Computed values

Compound; Theory; Remark; Result
Ir(111)/hexagonal CdSe(10-10) Schottky contact; r2SCAN+rVV10 with HSE06 band edges; this method failed a lab check: a barrier's change between two metals on one substrate; "Schottky barrier to the conduction band 0.0339 eV; Schottky barrier to the valence band 1.42 eV"
Fm-3m TiN(100) on Fm-3m BaS(100); r2SCAN+rVV10; this method failed a lab check: work of separation; interfacial work of separation 0.582 J/m²
Fd-3m Ge(110) on Pm-3m PbTiO3(100), fit 3; r2SCAN+rVV10 with HSE06 band edges; -; "valence band offset of Ge with respect to PbTiO3 2.09 eV; conduction band offset of Ge with respect to PbTiO3 0.0498 eV"
K2HgO2(110) on top of TiO2(101) (P42/mnm), lattice match 2; r2SCAN+rVV10 with HSE06 band edges; -; "valence band offset of K2HgO2 with respect to TiO2 0.0271 eV; conduction band offset of K2HgO2 with respect to TiO2 -0.0607 eV"
Ba2TiSi2O8(100) on top of Si(111); r2SCAN+rVV10 with HSE06 band edges; -; "valence band offset of Ba2TiSi2O8 with respect to Si -3.84 eV; conduction band offset of Ba2TiSi2O8 with respect to Si 0.903 eV"
Ba3SnO(110)/MgAl2O4(110) Schottky contact; r2SCAN+rVV10 with HSE06 band edges; this method failed a lab check: a barrier's change between two metals on one substrate; "Schottky barrier to the conduction band 1.82 eV; Schottky barrier to the valence band 5.45 eV"
CaCl2(010) on top of Si(111), lattice match 2; r2SCAN+rVV10 with HSE06 band edges; -; "valence band offset of CaCl2 with respect to Si -4.15 eV; conduction band offset of CaCl2 with respect to Si 1.78 eV"
MnPS3(001) on a KCl(100) substrate; r2SCAN+rVV10; -; "interfacial work of separation 0.208 J/m²; shortest nearest-neighbor distance across the interface 3.59 Å; interface dipole barrier 0.0990 eV"